| Compound | Space group | Case | Theory | Remark | Result |
|---|---|---|---|---|---|
| clean α-Al2O3(0001) | - | Cl atom (in BCl2; bonded to B, and to Al of the surface; one of 2 alike) of reacted BCl3 (split into BCl2 (on Al and O) and Cl (on Al)), coverage 0.73 per nm² | HSE06 ΔSCF on r²SCAN+rVV10 geometries | not checked against measurements; other products may be lower | Cl 2p3/2 binding energy minus that of Cl bonded to B in gaseous BCl3 -2.00 eV |
| the reaction Mo(CO)6(g) + 3 H2O2(g) → Mo(s) + 3 CO2(g) + 3 CO(g) + 3 H2O(g) | - | - | RPBE//rev-vdW-DF2 | this method missed its lab check, putting depositions too far uphill | ZPE-uncorrected reaction energy (electronic energies only) -8.03 eV; Gibbs free energy change at 200 °C for gaseous reactants and products each at 1 bar -11.33 eV; Gibbs free energy change at 300 °C for gaseous reactants and products each at 1 bar -11.97 eV; Gibbs free energy change at 400 °C for gaseous reactants and products each at 1 bar -12.61 eV |
| bixbyite-structure In2O3(111) fluorinated to 3.4 F per nm² | - | reaction In* + 3 F* + Sn(acac)2(g) → In vacancy + InF2(acac)(g) + SnF(acac)(g) at a top In atom (originally bonded to 3 O and 3 F), 1.78 nm² cell | ωB97M-V//r²SCAN+rVV10 | r2SCAN+rVV10 missed its lab check on which materials etch | overall energy of reaction per atom etched 5.53 eV |
| gaseous AlHI2⁺ | - | doublet, cation of: hydridodiiodoaluminium | ωB97X-D3(BJ) | - | Al–H interatomic distance 1.546 Å; Al–I interatomic distance (central atom to ligand) 2.471 Å; θ(H–Al–I) 139 degrees; I-Al-I bond angle 82 degrees |
| bare Co(0001) | - | ordered monolayer of the thiol C4H10S (R-SH → RS* + ½ H2, R = butyl), 4.76 molecules per nm², 1 per cell | r²SCAN+rVV10 on rev-vdW-DF2 geometries | not checked against measurements; uncertain by about 0.2 μB | coating-induced spin moment change of the ferromagnetic slab 0.0 μB per molecule |
| amorphous In-Ga-Zn oxide (In:Ga:Zn = 1:3:6) | - | Zn atom (neighbours O at 1.93, 1.95, 2.01 and 2.07 Å; nearest metal Zn at 3.09 Å; 4.46 Å from the defect) at an O vacancy (charge +1; the missing O was bonded to 1 In, 1 Ga and 2 Zn; nearest metals Ga at 1.8 Å, In at 2.0 Å, Zn at 2.1 Å, Zn at 2.1 Å and Zn at 3.5 Å) | HSE06 on r²SCAN geometries | not checked against measurements; a learned potential made the glass; the isotropic part lacks core polarization; this form is never the stable one in HSE06 | zinc-67 isotropic hyperfine constant 13.6 MHz; principal ⁶⁷Zn hyperfine coupling constant of smallest magnitude 12.7 MHz; ⁶⁷Zn hyperfine principal value (intermediate in magnitude) 12.8 MHz; principal value of A(⁶⁷Zn) with the largest magnitude 15.5 MHz |
| amorphous W2N with one W atom replaced by K | - | mean over sites | RPBE on r²SCAN geometries | not checked against measurements; a learned potential made the glass; the glass settled further at some sites | substitutional formation energy referenced to bulk K and bulk W 5.32 eV |
| clean Cu(111) | - | reaction HfCl4 → HfCl3* + Cl* at a full inhibitor layer of pyridine (bound by pyridine → C5H4N* + ½ H2; 4.7 per nm²), less one molecule per cell,, 1.48 nm² cell | r²SCAN+rVV10 | the inhibitors move aside, over an unknown barrier | d(Hf–Cl) of the reacting pair at the TS 4.37 Å; d(Cl–Cu) of the reacting pair at the TS 3.11 Å |
| gas-phase reaction ZrCl3(NHtBu) → ZrCl3(NH2) + Me2C=CH2 | - | - | PBE0-D3(BJ) | - | magnitude of the imaginary vibrational frequency at the first-order saddle point 770 cm^-1; internuclear distance of the partially broken C-H bond in the activated complex 1.171 Å; internuclear distance of the partially broken N-C bond in the activated complex 2.657 Å; transition-state N-H bond length (bond being formed) 1.803 Å |
| strained Si0.5Ge0.5(001)-(2×1):H, lattice-matched in plane to Si (−2.0%), with the reaction site excluded from the H coverage | - | reaction SiHCl3(g) → SiHCl2* + Cl* (dissociative adsorption) at the two atoms of one dimer (bare Si and bare Si), 2.36 nm² cell | ωB97M-V//r²SCAN+rVV10 | r2SCAN+rVV10 missed its lab check on barriers; one random arrangement of the alloy | activation energy from the adsorbed state 0.28 eV; transition state energy with respect to the isolated reactants -0.25 eV; E_a,rev 2.33 eV; energetic span of the reaction path (largest rise from any state to a later one) 0.28 eV |
| hydroxylated (-111) face of monoclinic-phase HfO2 bearing 2.3 terminal and 2.3 bridging OH groups per square nanometer | - | N atom (bonded to 2 C and Ta; one of 5 alike) of intact adsorbed Ta(NMe2)5, coverage 0.76 per nm² | HSE06 ΔSCF on r²SCAN+rVV10 geometries | its lab check passed, but had no case like this; at best metastable, as a reacted form is lower | N 1s XPS binding energy referred to the vacuum level of the surface before adsorption and calibrated to a single measured peak 402.17 eV |
| amorphous indium zinc oxide with an atomic In:Zn ratio of 1:2 | - | metal atom (of those within 4 Å) whose 1s level changes most at an O vacancy (charge +2) | HSE06 ΔSCF on r²SCAN geometries | not checked against measurements; a learned potential made the glass; without the cell's charged background, about 0.2 eV higher per unit of positive charge; some sites aren't minima in HSE06; some sites include a lasting rearrangement of the glass | average In 3d binding energy shift for 4 sites occupied by In, with respect to the In average in the defect-free film 0.42 eV; minimum In 3d core-level shift (CLS) across 4 In sites, referenced to the mean In binding energy in the defect-free film 0.23 eV; In 3d core-level binding energy shift relative to the In average in the defect-free film (maximum over 4 sites where the atom is In) 0.61 eV |
| Ru (ruthenium metal) | P6_3/mmc | under a constant hydrostatic pressure of 4 GPa, in shear on (0001) along [1-100], other stresses relaxed, stress and strain counted from the hydrostatic state | r2SCAN meta-GGA | not checked against measurements | theoretical strength in shear τ_th (first local maximum of the Cauchy stress) 18.5 GPa; engineering shear strain at peak shear stress 12.2 % |
| gas-phase reaction CoCp(CO)(NH3) → CoCp(NH3) + CO | - | - | ωB97M-V//PBE0-D3(BJ) | this method missed its lab check; a ground state's spin is unsure | bond dissociation enthalpy (BDE) at 298 K 97.6 kJ mol⁻¹; ΔG (298 K, 1 bar) 56 kJ mol⁻¹; ΔG (500 K, 1 bar) 26 kJ mol⁻¹; ΔG (700 K, 1 bar) -2 kJ mol⁻¹ |
| cyclo[CH(SiCl2)CHCHCHCH]* ⟶ (Cp)* + SiCl2* on NiSi(111) with mixed Ni/Si termination | - | - | harmonic transition-state theory on rev-vdW-DF2 | this method missed its lab check on barriers; the barrier may be too low, as DFT didn't follow the whole path | 200 °C forward rate constant, log10(k/s⁻¹) 6.9; 300 °C forward rate constant, log10(k/s⁻¹) 8.0; 400 °C forward rate constant, log10(k/s⁻¹) 8.8; log10 of the reverse rate coefficient in s⁻¹ per surface site at 300 °C, for unit coverages of the reacting species 5.7 |
| aqueous-phase reaction of H2O with SiH2(OH)-SiH(SiH3)2 (Si cluster model) that breaks the Si-Si bond | - | 3 further explicit waters, in pure water, an alternative to the lowest path found, associative path | ωB97M-V/C-PCM//B3LYP-D4 | this method missed its lab check | ΔG‡ at 25 °C (maximum rise in G from the reactants or any prior minimum) 96.0 kJ mol⁻¹ |
| gaseous ZrF4 | - | name: zirconium tetrafluoride | r²SCAN-D4//ωB97X-D3(BJ) | not checked against measurements | adiabatic IE 13.46 eV; adiabatic electron affinity 0.57 eV; anion vertical detachment energy 1.83 eV |
| amorphous H12Si108 (a-Si:H, 10 at.% H) | - | reaction Si-H + H2O → Si-OH + H2 of one molecule with one Si-H bond, at one 1.49 Å bond picked as typical, with the attacked Si bonded to H at 1.49, H at 1.49, Si at 2.34 and Si at 2.36 Å, and the leaving H to 1 Si | r²SCAN+rVV10 | not checked against measurements; a learned potential made the glass; some cells of the glass have a lower form | pre-reactive complex energy relative to the separated reactants (free molecule and empty glass) 0.48 eV |
| product complex (PC) for the silylation Co(CH2CHCH2)(CO)3(g) + Si2H6(g) → Co(SiH3)(CO)3(g) + SiH3CH2CHCH2(g) | - | singlet | r²SCAN-D4//ωB97X-D3(BJ) | not checked against measurements | H − H(separated reactants) at 298 K -59.5 kJ mol⁻¹ |
| amorphous Ru50Ta50 with one Ta atom replaced by Ag | - | mean over sites | RPBE on r²SCAN geometries | not checked against measurements; a learned potential made the glass; only 2 sites gave a value; sites were chosen for an easy hop of the host's atom | binding energy of the solute–V_Ta pair at neighbouring sites (positive = bound) 0.10 eV; energy barrier for hopping into an adjacent Ta vacancy 0.59 eV |
| Au4CaCd2 | I4/mmm | r2SCAN structure | r²SCAN + spin-orbit coupling + Boltzmann transport with a constant relaxation time | the same calculation in r2SCAN missed its lab check on Hall coefficients for a constant mean free path; a component's sign depends on the scattering that is assumed | initial slope dρ_H/dB of the ordinary Hall resistivity for B ∥ a at 295 K (negative if electron-like) 2.12 ×10⁻¹⁰ m³/C; low-field ordinary Hall coeff. (295 K, B ∥ c, n-type negative) 4.35 ×10⁻¹⁰ m³/C; ordinary Hall coefficient R_0 in the weak-field limit at 295 K, averaged over directions (negative for electron-like carriers) 2.86 ×10⁻¹⁰ m³/C |
| Ir | Fm-3m | free-standing 1.09 nm thick (110) film, 8 atomic layers, with 9.5 Cl atoms/nm² adsorbed in an ordered layer on the top face | r2SCAN meta-GGA | not checked against measurements; magnetic here, unlike the bulk, perhaps spuriously; the adsorbed atoms are so close that they probably repel and overlap | E_ads per Cl atom (vs. ½ Cl2, negative = exothermic, ZPE excluded) -1.64 eV |
| In-Ga-Zn oxide (amorphous, 1:1:2 metal atomic ratio) | - | In atom (bonded to 5 O at 2.07 to 2.38 Å), defect-free, quenched sample 3 | r²SCAN with semicore states | such values missed their lab check, which had only other elements; a learned potential made the glass | ¹¹⁵In NMR quadrupolar coupling parameter C_Q 203 MHz |
| unsupported slab model of β-Ga2O3(100) built from 6 cation layers of the C2/m crystal | - | indexed on a 12.2 × 3.0 × 5.8 Å cell, 2×1 cell, with 2 H2O taken up on each face per 35 Å² cell | LDA on r²SCAN+rVV10 geometries | the same calculation in r2SCAN+rVV10 missed its lab check | specific surface energy (mean of both faces, relative to the crystal and free H2O at 0 K) -0.15 J m⁻²; E_ads per H2O on the clean slab (negative if exothermic) -1.022 eV |
| zinc blende indium(III) phosphide | F-43m | interstitial Li diffusion, path: the lowest for long-range travel, charge +1 | HSE06 hybrid DFT | - | diffusion barrier 0.63 eV |
| In-Ga-Zn oxide (amorphous, 1:3:2 metal atomic ratio) | - | Ga atom (bonded to 5 O; 3.51 Å from the defect) at interstitial H (charge -1; as H on metal; nearest metals In at 1.8 Å, Ga at 2.7 Å, Ga at 2.7 Å, Zn at 2.8 Å and Zn at 2.9 Å) | HSE06 on r²SCAN geometries | such values missed their lab check; a learned potential made the glass; usually not the lowest form at this charge | nuclear quadrupole coupling constant C_Q of ⁷¹Ga -15.9 MHz |
| gas-phase ion-pair formation e⁻ + BF3(OMe2) → BF2(OMe2)⁺ + F⁻ + e⁻ | - | - | r²SCAN-D4//ωB97X-D3(BJ) | not checked against measurements | thermodynamic threshold energy at 0 K 9.07 eV |
| perovskite SrTiO3 with 2 Y for Ti and 1 O vacancy in 8 formula units | - | lowest arrangement found, stress-free, space group P1, pseudocubic axes a ≤ b ≤ c | DFT-LDA | the same calculation in r2SCAN+rVV10 missed its lab check; the cell is polar, so this may be a frozen ferroelectric's response; omits the quantum motion that keeps real SrTiO3 non-polar | soft TO mode frequency for E ∥ a 212 cm^-1; ω_soft (E ∥ b) 162 cm^-1; soft TO mode frequency for E ∥ c 166 cm^-1; soft-mode fraction of the ionic dielectric constant along a 0.10; relative weight of the soft mode in the phonon part of the permittivity (E ∥ b) 0.14; relative contribution of the soft mode to the lattice dielectric constant along c 0.10 |
| CH3NHCHCH2 adsorbed on the Ni(111) surface | - | - | r²SCAN+rVV10//rev-vdW-DF2 | the same calculation in rev-vdW-DF2 missed its lab check on binding energies | harmonic Gibbs free energy of adsorption at 10 Pa and 200 °C -0.34 eV; harmonic Gibbs free energy of adsorption at 10 Pa and 300 °C -0.06 eV; harmonic Gibbs free energy of adsorption at 10 Pa and 400 °C 0.22 eV |
| formation of W(BCl2O)Cl5 from WOCl4 and BCl3 via gas-phase addition | - | - | ωB97X-D3(BJ) | - | W Hirshfeld charge (product) 0.65 e; B Hirshfeld charge (product) 0.22 e |
| Ti (titanium) | P6_3/mmc | random distribution of interstitial boron, 6.2 per 100 lattice sites, atoms at rest, averaged over directions | r²SCAN + Kubo-Greenwood on PBEsol geometries | not checked against measurements | residual resistivity ρ_0 155 uOhm cm; residual resistivity per unit defect concentration 25 μΩ cm per % of sites |
| vacuum-separated Hf0.5Zr0.5O2 (-111) slab containing 6 cation layers and constructed from the monoclinic structure (space group P21/c) | - | Hf and Zr in alternate planes, bare, doped with 1 Ge for Hf per 44 Å² cell, dopants in the outermost cation layer | r²SCAN+rVV10 | this method missed its lab check | segregation energy from the film's middle (negative if favorable) -0.724 eV per Ge |